r²SCAN+rVV10 predicts that Bi4Cs2OF12 (F-43m) has a magnetic moment of 0.00 μB per atom.
r2SCAN meta-GGA predicts that AlPt4Sc (P4/mmm) has a cell volume per atom of 15.3 Å³/atom.